Calculated properties

[r²SCAN+D3(BJ)] MgScCu2Ga2 in P-3m1, (11-20) surface, 6.4 Å film: electronic density of states near the Fermi level (within about 0.2 eV) = 0.583 states/eV per atom
[vdW-DF2] TiTa2C2 in #15: electronic density of states near the Fermi level (within about 0.2 eV) = 0.554 states/eV per atom
[r²SCAN] Nb5W4Al in #123: electronic density of states near the Fermi level (within about 0.2 eV) = 0.453 states/eV per atom
[HSE06] Co3PdNi in #160, (11-20)-oriented surface, 5.1 Å thick film (remark: doubtful: the run may have ended in a false, metastable or unconverged electronic or spin state): electronic density of states near the Fermi level (within about 0.2 eV) = 0.197 states/eV per atom, electron spin polarization in an energy window around EF = 10.49 %, maximum spin magnetic moment on a single atom = 2.287 μ_B
[r²SCAN] Ca3Cu4Si2 in #12: electronic density of states near the Fermi level (within about 0.2 eV) = 0.375 states/eV per atom
[mTASK] KGa in Pnma (remark: doubtful): electronic density of states near the Fermi level (within about 0.2 eV) = 0.058 states/eV per atom
[WC] Sc4TiSb5, thin film exposing the (001) face, approximately 14 Å thick, {100} in cubic notation, with yttrium replacing the outermost scandium: electronic density of states near the Fermi level (within about 0.2 eV) = 0.395 states/eV per atom
[PBEsol] TiVWMn in #216: electronic density of states near the Fermi level (within about 0.2 eV) = 1.077 states/eV per atom, ⟨vF⟩ = 3.939 10⁵ m/s, shear modulus (VRH average) = 73.28 GPa, polycrystalline Young's modulus (Hill) = 198.7 GPa, stiffness matrix element C11 = 371.4 GPa, stiffness matrix element C12 = 158.1 GPa
[PBEsol] Co3Al4 in #166, (0001)-oriented surface, 6.4 Å thick film: electronic density of states near the Fermi level (within about 0.2 eV) = 0.660 states/eV per atom
[vdW-DF-cx] Ti3Ir2NiGa3 in P-62m, (10-10) surface, 6.1 Å film: electronic density of states near the Fermi level (within about 0.2 eV) = 1.072 states/eV per atom
[PBEsol] LaPd4Sn6 in #121, (001)-oriented surface, 10.0 Å thick film: electronic density of states near the Fermi level (within about 0.2 eV) = 0.404 states/eV per atom
[BEEF-vdW] YZrZn2 in #225: electronic density of states near the Fermi level (within about 0.2 eV) = 1.077 states/eV per atom, ⟨vF⟩ = 2.395 10⁵ m/s
[r²SCAN] Nb2Co3Al in #194, (10-10)-oriented surface, 8.4 Å thick film: electronic density of states near the Fermi level (within about 0.2 eV) = 1.109 states/eV per atom
[r²SCAN+SOC] Ti4AuZn in #123, (110)-oriented surface, 8.5 Å thick film: electronic density of states near the Fermi level (within about 0.2 eV) = 1.318 states/eV per atom
[HSE06] CoGe2 in #140, (101)-oriented surface, 9.4 Å thick film: electronic density of states near the Fermi level (within about 0.2 eV) = 0.379 states/eV per atom
[PBEsol] CaPt3Si in #107, (100)-oriented surface, 8.0 Å thick film (remark: doubtful): electronic density of states near the Fermi level (within about 0.2 eV) = 0.374 states/eV per atom